{"formula": "BaLa2NbN4F", "sg": "I4/mcm", "xc": "r²SCAN", "compression modulus [GPa]": 119}
{"formula": "Si31C33", "sg": "P3m1", "xc": "r²SCAN", "compression modulus [GPa]": 230}
{"formula": "Ge3S2Se", "sg": "P3m1, trigonal", "xc": "r²SCAN", "compression modulus [GPa]": 29}
{"formula": "Ge3In3Li2", "sg": "P-3m1, trigonal", "xc": "GGA-PBEsol", "compression modulus [GPa]": 47}